First-principles data

NbOs3 in Pm-3m
functional: derived from r2SCAN and from Eliashberg theory (on PBEsol's linear response)
Bc(0 K): 144 mT

BaPtCd2 in Cmcm
functional: derived from r2SCAN and from Eliashberg theory (on PBEsol's linear response)
Bc(0 K): 1 mT

Nb6PtCd in Pm-3
functional: derived from r2SCAN and from Eliashberg theory (on PBEsol's linear response)
Bc(0 K): 372 mT

LiZrRuSn in F-43m
functional: derived from r2SCAN and from Eliashberg theory (on PBEsol's linear response)
Bc(0 K): 130 mT